Computed values

compound & space group & functional & result \\
\hline
GaMn2N & P63/mmc & r²SCAN & n(N 2p) per atom summed over filled states 4.3; normalized first moment of the occupied N 2p projected density of states about EF -5.74 eV \\
NiLa6As2 & P-62m & r2SCAN+rVV10 & n(As 4s) per atom summed over filled states 1.5; normalized first moment of the occupied As 4s projected density of states about EF -10.61 eV; n(As 4p) per atom summed over filled states 3.7; normalized first moment of the occupied As 4p projected density of states about EF -2.78 eV \\
Sn4Zn3CuSr2 & P-4m2 & r²SCAN & n(Sn 5p) per atom summed over filled states 3.6; normalized first moment of the occupied Sn 5p projected density of states about EF -2.66 eV \\
NiNbSb & Pnma & r²SCAN & n(Nb 4d) per atom summed over filled states 4.5; normalized first moment of the occupied Nb 4d projected density of states about EF -2.61 eV; n(Ni 3d) per atom summed over filled states 9.0; normalized first moment of the occupied Ni 3d projected density of states about EF -2.42 eV; n(Sb 5s) per atom summed over filled states 1.5; normalized first moment of the occupied Sb 5s projected density of states about EF -11.11 eV \\
Cu2Y5 & C2/c & r²SCAN & n(Y 4d) per atom summed over filled states 2.1; normalized first moment of the occupied Y 4d projected density of states about EF -1.17 eV; n(Cu 3d) per atom summed over filled states 9.6; normalized first moment of the occupied Cu 3d projected density of states about EF -3.35 eV \\
WO3 & Pm & r²SCAN & n(W 5d) per atom summed over filled states 3.0; centroid of the occupied W 5d PDOS (E_VBM = 0) -4.00 eV; n(O 2p) per atom summed over filled states 4.8; centroid of the occupied O 2p PDOS (E_VBM = 0) -2.37 eV \\
Fe4O3F5 & P-1 & r2SCAN+U & n(Fe 3d) per atom summed over filled states 5.8; centroid of the occupied Fe 3d PDOS (E_VBM = 0) -6.02 eV; n(O 2p) per atom summed over filled states 5.2; centroid of the occupied O 2p PDOS (E_VBM = 0) -3.67 eV; n(F 2p) per atom summed over filled states 5.7; centroid of the occupied F 2p PDOS (E_VBM = 0) -5.73 eV \\
Mo3V2TiB4 & Amm2 & r²SCAN & n(B 2p) per atom summed over filled states 2.6; normalized first moment of the occupied B 2p projected density of states about EF -4.19 eV \\